First-principles data

We ran PET-OMat, by classical dynamics on SmMgSi (#139) (element: Mg, temperature: 1200, vacancies: 2) and found that its log10 Mg self-diffusivity (or upper limit) in MD simulations with a universal machine-learned force field at T = 1200 K and 2% Mg-site vacancy concentration is -6.14 cm²/s and its activation energy for Mg diffusion with 2% Mg vacancies from MD with a universal potential is 0.41 eV.